Calculated properties

RPBE predicts that tetragonal BaCu2S2 (-2% axial strain in the [100] direction) has a strain energy per atom of 2.740 meV atom⁻¹ and a uniaxial stress (+ tensile, − compressive) of -2.080 GPa.
SevenNet-l3i5 (machine-learned potential) predicts that PtNi3PbSi (P3m1, #156) (remark: without LO-TO splitting) has an ω_max(Γ) of 408 cm-1.